Simulation summary

formula	space group	system	theory	remark	result
monoclinic CsCo3O6	C2/m	neutral Co vacancy (site 2 of 2), cell size N_atoms = 30	LDA	doubtful: the smearing may have much effect on the result	spin polarization P close to the Fermi level -23.26 %; net μ_spin per cell 4.898 Bohr magnetons; maximum local spin moment 0.468 Bohr magnetons
(001)-oriented orthorhombic FeZn2 surface	Cmcm	4.2 Å thin film	HISS	-	spin polarization P close to the Fermi level 34.05 %; maximum local spin moment 3.251 Bohr magnetons